DD-PBE0 on HSE06 geometries gives a defect pair of a zinc-on-tin substitution and a zinc-on-tin substitution in rutile tin dioxide (charge -3, spin 1/2, about Cs symmetry, nucleus: Sn with 6 O at 2.00 to 2.08 Å, 4.66 Å from the atom with the most spin) (remark: the isotropic part lacks core polarization) a Fermi contact term of the ¹¹⁹Sn hyperfine interaction of 26.8 MHz and an A_dip(¹¹⁹Sn) (A∥ = A_iso + 2A_dip) of 0.55 MHz.